DFT results

Q: What does HSEsol give for the (100) surface plane of tetragonal AlZn<sub>3</sub>Ca (space group I4mm, no. 107) (4.2 Å thick film) (remark: doubtful: it includes the strain energy of another functional's geometry)?
A: The γ<sub>surf</sub> is 0.99 J/m².

Q: What does LDA give for the (10-10) surface of Pd6SiSb2 (space group P-62m) (18.1 Å film) (remark: doubtful: it includes the strain energy of another functional's geometry)?
A: The γ<sub>surf</sub> is 1.18 J/m².